chromium diboride, (11-20) slab, about 7 Å thick, with Mo for the outermost Cr by PBEsol => mean distance to the nearest neighbour 1.863 Å, height between the outermost atoms 6.157 Å, distance from a replaced site to the nearest atom of the rest of the film 2.201 Å